First-principles data

Compound; Symmetry; Method; Remark; Result
tetragonal Ca2MnIr3Ga4; P-4m2, tetragonal; r²SCAN; -; "mean Bader charge (Ca) 1.43 e; mean Bader charge (Mn) 0.56 e; mean Bader charge (Ir) -1.48 e; mean Bader charge (Ga) 0.26 e"
triclinic C17H17BrO3; P-1, triclinic; r²SCAN + spin-orbit coupling; -; r2SCAN gap with the coupling 3.43 eV
monoclinic Ca2MgIr2; C2/c, monoclinic; r²SCAN; -; "plasma frequency 2.97 eV; rms Fermi velocity 3.96 ×10⁵ m/s; resistivity times mean free path 24.5 ×10⁻¹⁶ Ω m²; lowest plasma frequency 1.90 eV; highest plasma frequency 3.82 eV; resistivity times mean free path along best axis 16.3 ×10⁻¹⁶ Ω m²"
monoclinic Rb2U3OsO12; C2/m, monoclinic; r²SCAN; -; "energy above hull 38 meV/atom; cohesive energy 6.07 eV/atom; density 6.46 g/cm³; formation energy with spin-orbit coupling -2.774 eV/atom"
monoclinic KTlBeBr4; P21/m, monoclinic; r²SCAN+rVV10; -; "field gradient Vzz (Be) 0.048 ×10²¹ V/m²; field gradient's asymmetry (Be) 0.57; quadrupole coupling size (Be) 0.062 MHz; highest NQR line (Be) 0.032 MHz"
orthorhombic Ca2CmO4; Pbam, orthorhombic; r²SCAN; -; volume 14.3 Å³ per atom
orthorhombic MgAlVS4; Imma, orthorhombic; r²SCAN; -; "gap slope with pressure -29.8 meV/GPa; theoretical gap slope with log volume 2.55 eV; theoretical least direct gap slope with log volume 2.46 eV; log moment slope with log volume 0.22; hydrostatic bulk modulus 85.5 GPa"
tetragonal Rb2PbCoO4; I-4, tetragonal; r²SCAN+U shifted to the HSE06 gap; -; "theoretical onset above band gap 0.26 eV; onset of direct absorption at 10 per μm 2.30 eV; direct absorption at 589 nm 6.4 per μm; efficiency of an ideal solar cell 0.5 μm thick by direct absorption 24.3 %"
monoclinic TlBiGeS3; P21/m, monoclinic; r²SCAN+rVV10; -; "electrons per atom (filled shells, Tl 6s) 1.9; band centre from the valence band top (filled shells, Tl 6s) -5.03 eV; electrons per atom (filled shells, Tl 6p) 0.9; electrons per atom (filled shells, Bi 6s) 2.0; band centre from the valence band top (filled shells, Bi 6s) -10.33 eV; electrons per atom (filled shells, Bi 6p) 2.1"
tetragonal LaMnCuSi2; I-4m2, tetragonal; r²SCAN; -; states at the Fermi level 0.42 per eV per atom
monoclinic K2TcBr2F4; C2/m, monoclinic; r²SCAN; -; hole mass (along b) 5.0 m_e
tetragonal ZrTaRu2; P4/mmm, tetragonal; r²SCAN; -; "sizes of spin moments (with spin-orbit coupling, Ru) 0.22 μB; net spin moment (with spin-orbit coupling) 0.35 μB per formula unit"
monoclinic Y8IrGa2; C2/m, monoclinic; r²SCAN; -; "mean Bader basin volume (Y) 22.1 Å³; mean Bader basin volume (Ir) 43.1 Å³; mean Bader basin volume (Ga) 37.8 Å³"
tetragonal gadolinium disilicide; -; r²SCAN; metallic, and in good metals electrons carry most of the heat; "bulk over shear modulus 3.27; longitudinal sound speed 4.55 km/s; transverse sound speed 2.12 km/s; mean sound speed 2.39 km/s; Debye temperature 264 K; minimum lattice thermal conductivity 0.68 W/(m K)"
orthorhombic ScW5Mo6; Immm, orthorhombic; r²SCAN; -; "mean Bader charge (Sc) 1.35 e; mean Bader charge (W) -0.16 e; mean Bader charge (Mo) -0.09 e"
tetragonal Zr2MnGa; P4/mmm, tetragonal; r²SCAN; -; "interband ε2 (0.5 eV) 38; interband ε2 (0.75 eV) 57; interband ε2 (1 eV) 49; interband ε2 (1.25 eV) 47; interband ε2 (1.5 eV) 30; interband ε2 (2 eV) 20"